Simulation summary

compound, space group, method, remark, energy of mixing from CuZn and CuPd in the Pm-3m structure [meV/atom]
Cu2PdZn, Fm-3m, DFT (r2SCAN), doubtful: the cell and its end members may not have kept one structure, -59.47